Simulation summary

HSE12s run on TiSiC2 in P-4m2, (100) face, 11.1 Å thick finished: theoretical VBM–CBM gap = 1.03 eV
vdW-DF3-opt1 run on Ta2W3Mo2 in C2/m finished: density of states within about 0.4 eV of the Fermi energy = 0.554 states/eV per atom
r2SCAN run on RuIr in Cm, Au_Ru center (site 5 of 5), 1 in every 15 substituted finished: length of lattice vector a = 16.62 angstrom, unit-cell parameter b = 2.725 angstrom, lattice parameter c = 6.419 angstrom, ⟨d⟩ from the doped site to its 12 NNs = 2.756 angstrom, volumetric strain based on volume per atom = 0.919 %
r2SCAN run on Ga5AlSb6 in Pmm2 finished: length of lattice vector a = 4.346 angstrom, unit-cell parameter b = 13.03 angstrom, lattice parameter c = 6.128 angstrom
r2SCAN run on Nb2Te in C2/m, (001) face, 9.5 Å thick finished: work function = 3.77 eV
r2SCAN run on GdInO3 in P63cm, Ga substituting for In, 1 in 6 finished: energy of substitution = -0.55 eV
r²SCAN+D3(BJ) run on laitakarite (Bi4Se3), Cd_Bi center (3-fold site), 1 in every 16 substituted finished: energy of substitution = 1.04 eV
r2SCAN run on Sc3Pt2Al in Immm, (100) surface, 5.3 Å film finished: density of states within about 0.2 eV of the Fermi energy = 0.690 states/eV per atom
PBEsol run on InAlSe3, sheet (remark: doubtful) finished: electron affinity (EA) = 5.14 eV
PBEsol run on Cs7KCd4Pb4 in Cm, close dopant pair finished: pair interaction energy (negative = attractive) = 0.049 eV
r2SCAN run on InSnI3 in R-3, (11-20) face, 8.0 Å thick finished: IP = 5.55 eV
PBEsol run on RuNi4Al5 in C2/m, (100) face, 5.9 Å thick finished: theoretical VBM–CBM gap = 0.00 eV
HSE06+D3(BJ) run on NbSn4S8Se2 in P-3m1, Bi_Se center, 1 in every 6 substituted (remark: doubtful: the cells may differ in a second way, such as a distortion that only some of them made, so their differences needn't come from the stated change) finished: density of states within about 0.4 eV of the Fermi energy = 0.100 states/eV per atom
r²SCAN+rVV10 run on Sr2Au3Ga6 in P-62m, (10-10) face, 13.6 Å thick finished: work function = 3.45 eV
HSE06 run on Sr4PbS5 in I4/m finished: theoretical minimum direct band gap = 3.155 eV
PBEsol run on Cs2SeF4Cl2 in I4/m finished: formation energy per atom = -1.96 eV per atom